Simulation summary

| compound | symmetry | case | theory | remark | result |
|---|---|---|---|---|---|
| clean (110) surface of molybdenum | - | band of the antisymmetric C-H stretch of CH3 bonded to three Mo (the lower in wavenumber of 2 such; one mode per cell) at the reacting site before the step Me* + H* → CH4 (earlier: CH4 dissociates at a bond to H), A_cell = 1.1 nm² | r²SCAN+rVV10 | - | average bond length for the stretching mode 1.119 Å; interatomic force constant along the bond axis, from the Cartesian Hessian 24.0 eV/Å² |
| magnesium monoxide | - | defect pair of an oxygen monovacancy and scandium incorporated on the magnesium sublattice, charge 0, spin 1/2, about C2v symmetry, nucleus: O with 6 Mg at 2.09 to 2.13 Å, 3.61 Å from the atom with the most spin, mean of 4 alike | r²SCAN on HSE06 geometries | in a test radical the isotropic part was over 25% off the all-electron value | a_iso(¹⁷O) -12.9 MHz; uniaxial hyperfine constant b of the oxygen-17 nucleus (A∥ = a + 2b) -1.38 MHz |
| H–Si(100)(2×1) with one Si–H bond per dimer atom | - | band of the C-C stretch of CH bonded to two C (mixed with the bend of CH bonded to two C; the 2nd highest in wavenumber of 4 such; one mode per cell) at the reacting site after the step Si-H* + SiPh(OMe)3 → Si-SiPh(OMe)2* + MeOH, A_cell = 1.2 nm² | PBEsol | the product may have lower forms | average bond length for the stretching mode 1.396 Å |
| the reaction Pt(acac)* + O* → Pt(CH3C(O)CHC(CH2)O)* + OH* on Pt(111) | - | acac: acetylacetonate | harmonic transition-state theory on RPBE//rev-vdW-DF2 | the barrier may be too low, as DFT didn't follow the whole path | log10 k_fwd (s⁻¹ per site, unit coverages) at 200 °C -5.9; log10 k_fwd (s⁻¹ per site, unit coverages) at 300 °C -3.0; log10 k_fwd (s⁻¹ per site, unit coverages) at 400 °C -0.9; log10 of the reverse reaction rate per site in s⁻¹ at unit coverages and 300 °C 4.3 |
| gas-phase ligand exchange Ru(acac)2(CO)2 + Al(CH3)3 → Ru(acac)(CH3)(CO)2 + Al(acac)(CH3)2 | - | acac: acetylacetonate | transition-state theory with Eckart tunneling on r²SCAN-D4//ωB97X-D3(BJ) (ωB97X-V for some structures) | not checked against measurements | log10 k at 100 °C (high-pressure limit, k in cm³ molecule⁻¹ s⁻¹) -19.8; log10 k at 200 °C (high-pressure limit, k in cm³ molecule⁻¹ s⁻¹) -18.9; log10 k at 300 °C (high-pressure limit, k in cm³ molecule⁻¹ s⁻¹) -18.3; log10 k at 400 °C (high-pressure limit, k in cm³ molecule⁻¹ s⁻¹) -17.8 |
| a single Ge adatom on Re(0001) | - | - | r²SCAN+rVV10 | - | shortest interatomic distance to Re at the top of the lowest hopping barrier 2.48 Å; height above the topmost atom of the clean surface at the saddle point of the lowest-barrier hop 1.98 Å; Bader charge at the saddle point of the lowest-barrier hop 0.00 e; absolute Hirshfeld spin moment of the adatom at the saddle point of the easiest hop 0.00 μ_B |
| aqueous [La(C4H3O6)(H2O)6] | - | tricapped trigonal prismatic, singlet, ligand bound by 1 alcohol O, 1 alcohol OH and 1 carboxyl O, protonated at coordinated alcohol O; ligand, in any protonation state: L-tartrate | B3LYP-D4/C-PCM with no outer waters | - | harmonic frequency of the highest-energy normal mode 3844 cm⁻¹ |
| distorted-rutile niobium(IV) oxide | I4_1/a | phosphorus incorporated on the oxygen sublattice, 16f site, CN = 3 (Nb), mean bond length 2.04 Å, with elemental-phase reservoirs | rev-vdW-DF2 with HSE06 band edges | a lower state may be missing; not checked against measurements | defect formation enthalpy with the Fermi energy at midgap 5.84 eV; most stable charge state with the Fermi level at midgap 1 e |
| monoclinic zirconium(IV) oxide | - | iridium incorporated on the zirconium sublattice, charge 0, spin 1/2, about C1 symmetry, nucleus: Ir with 6 O at 1.94 to 2.12 Å, part of the defect and with the most spin | DD-PBE0 on HSE06 geometries | - | spin-up minus spin-down electron count in the atom's Voronoi cell 0.739 electrons |
| SiH(OH)2-H in aqueous solution | - | starting structure, before any attack on the bond at the dash | B3LYP-D4/C-PCM | - | Si–H_LG distance (LG: leaving group) 1.480 Å |
| gallium mononitride | - | defect pair of a gallium monovacancy and scandium incorporated on the gallium sublattice, charge -1, spin 1, about Cs symmetry, nucleus: Ga with 4 N at 1.88 to 1.97 Å, 3.85 Å from the atom with the most spin | r²SCAN on HSE06 geometries | - | e²qQ/h for ⁶⁹Ga -23.2 MHz; spin-up minus spin-down electron count in the atom's Voronoi cell -0.002 electrons |
| WS2 (2H polytype, P63/mmc) containing 3.7×10²⁰ Cl atoms per cm³ on 1% of its S lattice sites | - | bulk, supercell with neutral dopants, fixed undoped r2SCAN+rVV10 lattice, Wyckoff site symmetry m, spin-orbit coupling omitted | r²SCAN on r²SCAN+rVV10 geometries | not checked against measurements; another form is close in energy, and other methods may prefer it | separation above the conduction band edge of the valley at 0.25 of the way from K to H, undoped host 0.169 eV; change on doping in the energy of the conduction valley at 0.25 of the way from K to H relative to the band edge 0.027 eV |
| Sn_2 cluster on the clean GaAs(110) surface | - | unreacted with the surface | rev-vdW-DF2 | the same calculation in r2SCAN+rVV10 missed its lab check | E(heaped or upright) − E(flat-lying) 1.41 eV |
| indium interstitial close to the amorphous HfO2/amorphous InGaZn4O7 interface | - | 6.0 Å into the amorphous HfO2 from interface 1, bonded to 6 O at charge +3, bonded to 1 Hf + 3 O at charge +1 | HISS | one site in one model; shallow levels aren't counted | thermodynamically stable charge state for all Fermi levels in the gap of amorphous InGaZn4O7 3 e |
| hafnium(III) nitride | Fm-3m | interstitial phosphorus atom, most stable, P replaces an N atom and kicks it out, 1 N around P, host N displaced off lattice sites, μ_P from PH3 decomposing to give off H2 | r²SCAN+rVV10 on rescaled r²SCAN geometries | not checked against measurements; the small cell strains the interstitial, raising its energy | solution energy E_sol excluding zero-point energy 6.14 eV; zero-point-corrected dissolution energy (zero-point term from r²SCAN) 5.99 eV |
| the aqueous cleavage of the Si-Si bond of Si(SiH3)F2-SiH3 (a cluster model of silicon) by HF2⁻ | - | 6 further explicit waters, etchant at 1 mol/L, associative path | r²SCAN-D4/SMD//B3LYP-D4 | this method missed its lab check | Gibbs free energy of association of the separated reactants into the reactant complex at 25 °C 20.6 kJ/mol; ΔG‡(TS1) vs. separated reactants (Si–F formation, 25 °C) 25.4 kJ/mol; ΔG(INT1, adduct) at 25 °C relative to separated reactants 2.9 kJ/mol; free energy of the second transition state (Si–F bond formation and hydrogen transfer) with respect to the isolated reactants at 25 °C 30.2 kJ/mol; G(INT2, adduct) − G(separated reactants) at 25 °C 7.8 kJ/mol; free-energy change for forming the third intermediate (cleaved bond, new group at the reaction centre) from the separated reactants at 25 °C 27.4 kJ/mol |